Computed values

Q: What does r2SCAN give for S substituting for Si at the coincidence interface of C54 TiSi2(001) with Ti-terminated TiN(111) (substituting on the most open Si site, one solute atom per 1.38 nm², matched at 7:19 surface cells, rotated by 4.2°, TiN strained by -3.1% and -3.6%, with a the shortest axis and c the longest) (remark: not checked against measurements; an idealized interface, with no sites tried inside the TiN; may not be fully relaxed; the host has moments that may be an artifact; the interface was relaxed in a higher electronic state)?
A: The segregation energy from a substitutional site in bulk TiSi2 (negative if bound) is -0.42 eV.

Q: What does r2SCAN give for Cl substituting for Ti at the coincidence interface of C54 TiSi2(001) with Ru(0001) (substituting on the most open Ti site, one solute atom per 0.79 nm², matched at 1:3 surface cells, rotated by 29.9°, Ru strained by 2% and 1.4%, with a the shortest axis and c the longest) (remark: not checked against measurements; an idealized interface, with no sites tried inside the Ru)?
A: The segregation energy from a substitutional site in bulk TiSi2 (negative if bound) is -0.68 eV.

Q: What does PBEsol give for P on the Ti site at the (131) twin boundary in C54 TiSi₂ (one solute atom per 0.73 nm², with a the shortest axis and c the longest) (remark: not checked against measurements)?
A: The segregation energy from a substitutional site in bulk TiSi2 (negative if bound) (most stable site) is -1.24 eV.

Q: What does r2SCAN give for S substituting for Ti at the metastable form of the coincidence interface of C54 TiSi2(001) with N-terminated wurtzite AlN(000-1) (substituting on the most open Ti site, one solute atom per 0.79 nm², matched at 4:9 surface cells, rotated by 0.1°, AlN strained by 2.5% and 1.9%, with a the shortest axis and c the longest) (remark: not checked against measurements; an idealized interface, with no sites tried inside the AlN; the clean interface may be only metastable; the solute relaxes over 1 Å off that site)?
A: The segregation energy from a substitutional site in bulk TiSi2 (negative if bound) is -2.69 eV.

Q: What does r2SCAN give for S substituting for Si at the coincidence interface of C54 TiSi2(001) with Si-terminated 3C-SiC(111) (substituting on the most open Si site, one solute atom per 0.59 nm², matched at 3:7 surface cells, rotated by 10.7°, SiC strained by 1.6% and 1%, with a the shortest axis and c the longest) (remark: not checked against measurements; an idealized interface, with no sites tried inside the SiC)?
A: The segregation energy from a substitutional site in bulk TiSi2 (negative if bound) is 0.05 eV.

Q: What does RPBE give for substitutional Cl on the Si site at the coherent C54 TiSi₂(001)/O-terminated α-quartz SiO₂(0001) interface (one solute atom per 0.59 nm², matched at 1:1 surface cells, rotated by 0.1°, SiO2 strained by -2.9% and -3.4%, with a the shortest axis and c the longest) (remark: not checked against measurements; an idealized interface, with no sites tried inside the SiO2)?
A: The segregation energy from a substitutional site in bulk TiSi2 (negative if bound) (most stable site) is -2.08 eV.